K4Pt2TeSe3 [Cm]
functional: HSE06
average distance from Te to its 2 nearest neighbors: 2.613 angstrom
average distance from Se to its 2 nearest neighbors: 2.493 angstrom